DFT results

According to PBEsol, Ag2Te3Se (P-3m1) has an E_f of -0.01 eV per atom. According to r2SCAN, Ca2PdSr2 (P4/mmm) has a spectral bandwidth of optical hyperbolicity of 0.00 eV, a chroma in the L*a*b* color space of 15, a L* of 86, an a* (CIE 1976 L*a*b*) of -8, a b* value of 13 and a smallest principal value of ħω_p of 3.16 eV. Experimentally, Li2HgSnSe4 (Pmn21) has a band gap of 1.93 eV (single crystal). At the r²SCAN+rVV10 level, Li2HgSnSe4 (I-42m) shows a calculated electronic band gap of 1.26 eV. At the r²SCAN+rVV10 level, SrYSb (I4/mmm) shows a volume per atom of 33.1 A^3/atom. According to r²SCAN+rVV10, La4PSe3 (I4/mmm) has a magnetic moment per atom of 0.00 Bohr magnetons per atom. At the r2SCAN level, gallium arsenate (GaAsO4) (I-4) shows a hole effective mass in the heaviest direction of 7.67 m_e, a splitting between the top two valence bands at the VBM of 0.25 eV, a smallest vertical energy difference between the electron band and the next band near the CB edge of 4.36 eV and a closest approach in energy of the top valence band to the next lower band around the VBM of 0.00 eV. At the r²SCAN+rVV10 level, lead zinc vanadate hydroxide (PbZnVO4(OH)) (P212121) shows a volume per atom of 11.8 A^3/atom. At the HSE06 level, CsInO (C2/m) shows a calculated electronic band gap of 1.49 eV. At the r²SCAN+rVV10 level, Cs2O3Sn2 (Pnma) shows an E_f of -1.63 eV per atom. According to r²SCAN+rVV10, P4PdS6 (F-43m) has an E_f of -0.26 eV per atom. At the an optimally tuned hybrid (PBE-based) level, sodium azide (NaN3) (Pmmn) shows a calculated E_g,dir − E_g,fund (OT hybrid functional) of 0.12 eV, a short-range HFX fraction α_SR (tuned) of 44.6 % and a Wannier function spread (tuning orbital) of 2.33 Å². At the r2SCAN level, LaLuS3 (Cmcm) shows a magnetic moment per atom of 0.00 Bohr magnetons per atom. According to r2SCAN, BGe3Nb2Zr3 (Cmcm) has a crystal density of 7.53 g/cm^3, an energy above the convex hull of competing phases of 114 meV/atom, a cohesive energy per atom of 6.07 eV per atom and an electronic density of states at the Fermi level N(E_F) of 0.36 per eV per atom. According to Boltzmann equation in PET-MAD, on a structure that the potential relaxed and DFT didn't, K2O6SbTa (Fm-3m) (temperature: 300, grain: 20) has a relative coherence contribution to the lattice thermal conductivity at 300 K (BTE, machine-learned potential) of 3 %, a relative contribution of four-phonon processes to the scattering of heat-carrying modes at 300 K, from the Boltzmann transport equation with a machine-learned potential of 8 %, a phonon mean free path at 50% cumulative lattice thermal conductivity at 300 K (BTE, machine-learning potential) of 37.2 nm and an orientationally averaged lattice thermal conductivity κ_lat with grain-boundary scattering (d = 20 nm, T = 300 K, ML potential, BTE) of 8.08 W/m·K. According to r2SCAN, zinc silicate (Zn2SiO4) (I-42d) has a magnetic moment per atom of 0.00 Bohr magnetons per atom. At the r²SCAN+rVV10 level, GeHfTe3 (P21/m) shows an E_f of -0.59 eV per atom.